Calculated properties

Within HSE06, the (11-20) surface of CdInAsS (R3m) (8.5 Å film) is found to have a calculated band-gap energy of 2.02 eV.